Computed values

HSE06 predicts that the O interstitial at SiO₂/4H-SiC interfaces on the two polar faces (5.0 Å into the amorphous SiO2 from interface 2, the C face, (000-1), of 4H-SiC against SiO2, bonded to 2 Si at charge 0, bonded to 2 Si at charge -2) (remark: one site in one model; includes a wider rearrangement of the stack; the defect moves or rebonds away from this site; not converged with the cell's size; its depth differs with its charge; this method missed its lab check) has a -1/-2 CTL referenced to the 4H-SiC VBM of 2.23 eV, a -1/-2 transition level below the CBM of 4H-SiC of 0.91 eV, a thermodynamic charge-state transition energy (-1/-2) measured from the valence band top of amorphous SiO₂ of 4.39 eV and a trap level (-1/-2) below E_C of a-SiO₂ of 3.08 eV.